Calculated properties

transition-state theory with Eckart tunneling on ωB97M-V//ωB97X-D3(BJ) predicts that the vapor-phase abstraction reaction of RhCl(CO)$_{2}$ with hydrogen atoms producing Rh(CO)$_{2}$ and HCl (remark: not checked against measurements; in ωB97M-V at 300 °C it's limited by collisions, so only an upper bound; part of the path wasn't followed, so the barrier may be higher; overstated, as the saddle lies below the reactants) has a log10 P$_{rxn}$ (per collision, T = 100 °C, high-pressure limit) of 0.0, a log10 P$_{rxn}$ (per collision, T = 200 °C, high-pressure limit) of 0.0, a log10 P$_{rxn}$ (per collision, T = 300 °C, high-pressure limit) of 0.0 and a log10 P$_{rxn}$ (per collision, T = 400 °C, high-pressure limit) of 0.0. r²SCAN predicts that an O atom (bonded to 1 Ga and 2 Zn; 3.72 Å from the defect) at interstitial H (charge -1; as H on metal; nearest metals Zn at 1.7 Å, Zn at 1.8 Å, Zn at 2.6 Å, Zn at 3.3 Å and Zn at 3.3 Å) in amorphous gallium-zinc oxide (1:5 Ga:Zn) (remark: not checked against measurements; a learned potential made the glass; usually not the lowest form at this charge; without the cell's charged background, about 0.2 eV higher per unit of positive charge; with the core hole its sign may differ) has an initial-state chemical shift of the O 1s binding energy from its mean in the defect-free film of -0.20 eV and an initial-state contribution to the O 1s binding energy shift, referenced to the same atom with no defect present of -0.02 eV. rev-vdW-DF2 predicts that the WS$_{2}$/Al$_{2}$Se$_{3}$ heterobilayer with polar α-In$_{2}$Se$_{3}$-type Al$_{2}$Se$_{3}$ (2×2 on √3×√3 cells, rotated by 30°, the polar layer strained to fit, the polar layer's dipole away from WS2, which lies on its sixfold side) (remark: not checked against measurements) has a valence band maximum of WS$_{2}$ relative to that of the polar layer of 0.491 eV, a top of the WS$_{2}$ valence band referred to the vacuum level under the polar layer of -4.087 eV, a CBM of WS$_{2}$ relative to the CBM of the polar layer of 0.926 eV and a conduction band minimum of WS$_{2}$ relative to the vacuum level below the polar layer of -2.198 eV. RPBE//rev-vdW-DF2 predicts that the reaction O2* → 2 O* on Ru(0001) precovered with 2.9 tmm per nm² (1.02 nm² cell, tmm: trimethylenemethane) (remark: any barrier to entering the layer is left out; no saddle, as the path falls straight to the products; the top lies below the separated reactants or products) has an energy of the highest point on the proposed path relative to the gas-phase reactant of -1.15 eV.